Simulation summary

K2SiP2 (Ibam), In on the Si site, substitution level 1/6 / HSE (remark: doubtful: it includes the strain energy of another functional's geometry) / energy of substitution 1.56 eV
CuO (P42/mmc), Ga on the Cu site, substitution level 1/16 / GGA-PBEsol / energy of substitution -1.53 eV